First-principles data

Formula; Case; Theory; Remark; Result
mono-Cl-terminated Si(100)-(2×1) (one Cl bonded to each dimer atom); "etch step (*Ge)2(*GeCl)SiCl + HCl(g) → (*Ge)2SiCl2 + *GeHCl (HCl breaking the Si-Ge dimer bond; Ge in place of three of the site's Si neighbours), 1.18 nm² cell"; ωB97M-V//r²SCAN+rVV10; not checked against measurements; "ΔE_ads before reaction (negative if bound) -0.17 eV; reaction energy relative to the separated reactants 0.01 eV"
clean Pt(111); reaction SiMe3(NMe2) → SiMe3* + NMe2* (dissociative adsorption), 1.07 nm² cell; RPBE//r²SCAN+rVV10; "not checked against measurements; its electronic state is in doubt"; "adsorption energy of the reactant before it reacts (negative values mean binding) 0.57 eV; reaction energy from separated reactants to product 0.90 eV; best-site reaction energy, separated reactants to product (best of the sites found) 0.48 eV"
Si₀.₅Ge₀.₅(100)(2×1) with one H per dimer atom; etch step (*Ge)2(*SiH)GeH + H2O2(g) → (*Ge)(*SiH)GeH(OH) + *Ge(OH) (H2O2 breaking the Ge-Ge back bond), 1.22 nm² cell; rev-vdW-DF2//r²SCAN+rVV10; "not checked against measurements; one random arrangement of the alloy"; "ΔE_ads before reaction (negative if bound) -0.27 eV; minimum ΔE_rxn over the sites sampled (separated reactants → product) -2.77 eV"
unpassivated InP(110) surface; reaction SiMe3(NMe2) → SiMe3* + NMe2* (dissociative adsorption), 1.47 nm² cell; r²SCAN+rVV10; not checked against measurements; "adsorption energy of the reactant before it reacts (negative values mean binding) -1.17 eV; reaction energy from separated reactants to product -0.57 eV"
a-SiO₂ with 4.1 surface OH sites per nm²; "etch step (*O)2SiF2 + NH3(g) → (*O)SiF2(NH2) + *OH (NH3 breaking the Si-O back bond; once the site has reacted with 1 HF), at the Si that starts bonded to F at 1.57, F at 1.58, O at 1.59 and O at 1.61 Å, whose 1.59 Å bond breaks, 1.45 nm² cell"; HSE06-D3(BJ)//r²SCAN+rVV10 with a CCSD(T) cluster correction; "not checked against measurements; one patch of a glass that a learned potential made; one site of one small amorphous model; the surface is metastable, as it has a lower form"; ΔE_ads prior to reaction (< 0 when bound) -0.78 eV
clean a-HfO₂; ligand transfer O* + TiF4 → O-TiF3* + F*, which hands F to a top Hf atom (originally bonded to 5 O), 1.19 nm² cell; RPBE//r²SCAN+rVV10; "not checked against measurements; a ligand has nearly transferred in the adsorbed state; one patch of a glass that a learned potential made"; ΔE_ads before reaction (negative if bound) -1.56 eV
clean (100) facet of MgO; "etch step *Mg + *OH + HBr(g) → *Mg-Br + H2O(g) (HBr turning OH into H2O; once the site has reacted with 1 HBr), 1.41 nm² cell"; HSE06-D3(BJ)//r²SCAN+rVV10; not checked against measurements; "ΔE_ads prior to reaction (< 0 when bound) -0.76 eV; net energy change from isolated reactants to isolated products 0.30 eV; final-state energy relative to the separated reactants (products still adsorbed) 0.18 eV; E_des of the gaseous product 0.12 eV"
(2×1)-reconstructed Ge(100) surface with each dimer atom capped by a single H; etch step (*Ge)2(*GeH)GeF + H2O(g) → (*Ge)(*GeH)GeF(OH) + *GeH (H2O breaking the Ge-Ge back bond), 1.28 nm² cell; HSE06-D3(BJ)//r²SCAN+rVV10 with a ωB97M-V cluster correction; not checked against measurements; "ΔE_ads prior to reaction (< 0 when bound) -0.43 eV; product energy relative to the separated reactants 0.38 eV"
5-fold site of α-AlF₃(011̄2); ligand transfer F* + Al(CH3)3 → CH3* + AlF(CH3)2, which hands CH3 to a top Al atom (originally bonded to 5 F), 1.92 nm² cell; ωB97M-V//r²SCAN+rVV10; not checked against measurements; "ΔE_ads before reaction (negative if bound) -1.87 eV; energy of reaction between the separated reactants and the separated products 0.66 eV"
clean AlN(101̄0) surface; "reaction Al(CH3)3(g) → Al(CH3)2* + CH3* (dissociative adsorption; Al(CH3)2 goes to the N atom and CH3 to the Al atom) at two bonded surface atoms (bare Al and bare N), 1.23 nm² cell"; RPBE//r²SCAN+rVV10; not checked against measurements; "adsorption energy of the reactant before it reacts (negative values mean binding) -1.69 eV; reaction energy from separated reactants to product -1.77 eV"
bare β-Si3N4(0001); reaction MeOH → OMe* + H* (dissociative adsorption), 1.50 nm² cell; RPBE//r²SCAN+rVV10; not checked against measurements; "ΔE_ads of the pre-reaction complex (negative when bound) -0.83 eV; reaction energy ΔE (separated reactants → product) -2.53 eV; reaction energy (from the separated reactants to the product, at the best site found) -3.03 eV"
otherwise H-terminated 4H-SiC(0001̄) with bilayer steps; "reaction SiH2Cl2(g) → SiHCl2* + H* (dissociative adsorption; SiHCl2 goes to the Si atom and H to the C atom) at an atom of a step's edge and the lower terrace's nearest (bare Si and bare C), 2.62 nm² cell"; HSE06-D3(BJ)//r²SCAN+rVV10; not checked against measurements; "adsorption energy of the reactant before it reacts (negative values mean binding) -0.61 eV; reaction energy from separated reactants to product -4.00 eV"
Cl-covered Si₀.₇₅Ge₀.₂₅(001) 2×1 surface, epitaxially strained by −1.0% to match Si; "reaction GeH4(g) + Cl* → H* + GeH3Cl(g) (exchange with a surface group; the two bonds swap partners) at a surface Si atom, 2.36 nm² cell"; rev-vdW-DF2//r²SCAN+rVV10; "not checked against measurements; one random arrangement of the alloy"; "adsorption energy of the reactant before it reacts (negative values mean binding) -0.11 eV; E(separated products) − E(separated reactants) 0.24 eV; reaction energy excluding product desorption (separated reactants to adsorbed products) 0.23 eV; energy required to desorb the gaseous product 0.01 eV"
fluorinated monoclinic ZrO2(-111), with 18.0 F per nm²; ligand transfer F* + Hhfac → hfac* + HF, which hands hfac to a top Zr atom (originally bonded to 5 F and 3 O), 1.33 nm² cell; HSE06-D3(BJ)//r²SCAN+rVV10; "not checked against measurements; the starting site has a lower form; the surface is metastable, as it has a lower form"; "ΔE_ads before reaction (negative if bound) -0.67 eV; energy of reaction between the separated reactants and the separated products -0.14 eV; E(adsorbed products) − E(separated reactants) 0.42 eV"
bare germanium (001) wafer surface, 2×1 reconstructed; "reaction BH3(g) → BH2* + H* (dissociative adsorption; BH2 goes to the Ge atom and H to the Ga atom) at the two atoms of one dimer (bare Ge and bare Ga), 2.56 nm² cell"; r²SCAN+rVV10; not checked against measurements; "adsorption energy of the reactant before it reacts (negative values mean binding) -1.49 eV; reaction energy from separated reactants to product -0.93 eV; best-site reaction energy, separated reactants to product (best of the sites found) -1.51 eV"
bare anatase TiO₂(101); etch step CHF3(g) → CHF2 (on 1 O and 1 Ti) + F (on 1 Ti) (CHF3 breaking its C-F bond), 1.16 nm² cell; r²SCAN+rVV10; not checked against measurements; "ΔE_ads before reaction (negative if bound) -0.52 eV; reaction energy relative to the separated reactants -1.32 eV"
clean Co(0001); reaction Mo(CO)6 → Mo(CO)5* + CO* (dissociative adsorption), 0.84 nm² cell; RPBE//r²SCAN+rVV10; not checked against measurements; "adsorption energy of the reactant before it reacts (negative values mean binding) -0.19 eV; reaction energy from separated reactants to product -0.32 eV"
GaN(10-10), with one NH2 on each top Ga and one H on each top N; reaction N-H* + MoO2Cl2 → N-MoO2Cl* + HCl (first ligand exchange), 0.99 nm² cell; rev-vdW-DF2//r²SCAN+rVV10; not checked against measurements; "adsorption energy of the reactant before it reacts (negative values mean binding) -1.44 eV; E(separated products) − E(separated reactants) -0.02 eV; ΔE_rxn from the separated reactants to the separated products, at the most favourable site found -0.38 eV; reaction energy excluding product desorption (separated reactants to adsorbed products) -1.51 eV; energy required to desorb the gaseous product 1.48 eV"
clean GaP(110) surface; "reaction Al(CH3)3(g) → Al(CH3)2* + CH3* (dissociative adsorption; Al(CH3)2 goes to the P atom and CH3 to the Ga atom) at two bonded surface atoms (bare Ga and bare P), 1.25 nm² cell"; r²SCAN+rVV10; not checked against measurements; "ΔE_ads of the pre-reaction complex (negative when bound) -1.33 eV; reaction energy ΔE (separated reactants → product) -1.51 eV"